When Mo$_{2}$GaC MAX phase is calculated with LDA, the average DOS within approximately ±0.4 eV of the Fermi level is 0.581 states/eV per atom.
When CaCu$_{2}$Zn$_{2}$ (I4/mmm, #139) is calculated with r2SCAN, the ΔH$_{f}$ is -0.16 eV atom⁻¹.
When Mg$_{6}$Ga$_{2}$N (111) (Fm$\bar{3}$m, #225) (19.8 Å thick) is calculated with HSE06, the theoretical energy gap is 0.00 eV.
When CsPdBr$_{3}$ (C2/m, #12) is calculated with HSE06, the theoretical E$_{g}$^dir is 2.706 eV and the hole eff. mass (directional harmonic avg.) is 2.080 m_e.
When NbW$_{2}$Ge$_{2}$Si$_{4}$ (Fmm2, #42) is calculated with r²SCAN+rVV10, the average DOS within approximately ±0.4 eV of the Fermi level is 0.217 states/eV per atom.
We ran PBEsol on Pd4Si (P4/nbm) and found that its V/N is 14.7 A^3/atom.
We ran vdW-DF2 on the point defect V$_{C}^{×}$ in ordered Si$_{3.5}$Ge$_{2.5}$C (C2, #5) (56-site supercell, all Δμ = 0 relative to the elemental phases) (remark: doubtful: it includes the strain energy of another functional's geometry) and found that its E$_{f}$ is 1.94 eV.
We ran MS0 on Nb$_{2}$IrAl$_{3}$ (10$\bar{1}$0) (P6$_{3}$/mmc, #194) (4.5 Å thick) (remark: doubtful) and found that its average DOS within approximately ±0.2 eV of the Fermi level is 1.135 states/eV per atom.
When the point defect Pd$_{Ga}^{×}$ (6-fold site) in ScPdGa$_{4}$ (P2$_{1}$/m, #11) (24 atoms per supercell) is calculated with N12, the average DOS within approximately ±0.4 eV of the Fermi level is 0.355 states/eV per atom.
We ran EV93 on Mg2Pd3Zn4 (C2/m) and found that its average DOS within approximately ±0.2 eV of the Fermi level is 0.294 states/eV per atom.
We ran N12-SX on the (010) surface of Na3LiWO5 (P-1) (11.4 Å film) and found that its valence band maximum below the vacuum level is 5.33 eV.
We ran HSE12 on the point defect V$_{Sc}^{×}$ (site 2 of 2) in Sc$_{3}$S$_{4}$ (I4/mmm, #139) (35 atoms per supercell) and found that its average DOS within approximately ±0.4 eV of the Fermi level is 0.128 states/eV per atom.